DFT results

Ba2SrAu6 in P-31m, neutral Sr-on-Ba antisite, 27-atom cell by r²SCAN (remark: doubtful: the average over energy may be far from the value at the Fermi level itself, and can even change the other way) => D(E) averaged from about 0.4 eV below to about 0.4 eV above EF 0.320 states/eV per atom
trigonal Mg3Y3PtPd2 in P31m, #157 by HSE06 => D(E) averaged from about 0.4 eV below to about 0.4 eV above EF 0.598 states/eV per atom
orthorhombic TaNb7N5 in Amm2, #38 by BEEF-vdW => D(E) averaged from about 0.4 eV below to about 0.4 eV above EF 0.541 states/eV per atom
ZrSi2 in C2/c, Zn substituting for Si (next to 2 Si and 6 Zr), 1 in 20 by r2SCAN+rVV10 => D(E) averaged from about 0.4 eV below to about 0.4 eV above EF 0.194 states/eV per atom
Y5InAl2 in Fmmm, neutral In-on-Al antisite, 32-atom cell by PBEsol => D(E) averaged from about 0.4 eV below to about 0.4 eV above EF 1.142 states/eV per atom
D011 nickel trialuminide by r²SCAN => D(E) averaged from about 0.4 eV below to about 0.4 eV above EF 0.267 states/eV per atom
Ba3SrMg8 in R3m, neutral Mg interstitial, 48-atom cell by PBEsol => D(E) averaged from about 0.4 eV below to about 0.4 eV above EF 0.839 states/eV per atom
tetragonal ordered Hf2Sn0.5Ge0.5 in P4/mcc, #124, point defect H_i^0, 24-atom simulation cell by r2SCAN+SOC => D(E) averaged from about 0.4 eV below to about 0.4 eV above EF 0.389 states/eV per atom